Computed values

Calculations on ZnNiCoZr (No. 216) (+1% uniaxial strain along [111]) with HSE yield a theoretical band gap of 0.00 eV.

With WC, we obtain for FeB-type zirconium monogermanide a theoretical band gap of 0.00 eV. In experiments on it, the band gap is 0 eV (metallic, no gap).

With r²SCAN, we obtain for KMg4PAs2 (P4/mmm) a formation enthalpy of -0.79 eV per atom.

Calculations on AlIn7N4P4 (No. 156) with r²SCAN (remark: doubtful: the result may have an error that comes from the set-up or the analysis) yield an average distance from the In site to the atoms in its nearest-neighbour shell of 2.335 Å.